Simulation summary

1. amorphous SiO2 with 4.1 F per nm², reaction F* + RuO4 → RuO4F* (bound by one of its O in the place of that F), 1.45 nm² cell, gas at 10 Pa: transition-state theory on ωB97M-V//r²SCAN+rVV10 (remark: r2SCAN+rVV10 missed its lab check on sticking probabilities; its electronic state is in doubt; one patch of a glass that a learned potential made; the product can fall back, so it assumes a further step that takes 1 s; the product is barely a minimum; the saddle may be that of another motion; the slab has a lower form; with estimated vibrations) log10 of the net rate per site in s⁻¹, ignoring competing reactions (150 °C) -27.4, log10 of the net rate per site in s⁻¹, ignoring competing reactions (250 °C) -24.5, log10 of the net rate per site in s⁻¹, ignoring competing reactions (350 °C) -22.6, log10 of the net rate per site in s⁻¹, ignoring competing reactions (450 °C) -21.2